When the prereaction complex for the ligand exchange SiH3OCH3(g) + BH3(g) → SiH4(g) + BH2OCH3(g) (S = 0) is calculated with ωB97M-V//ωB97X-D3(BJ) (remark: not checked against measurements), the enthalpy at 298 K relative to the separated reactants is -70.3 kJ/mol.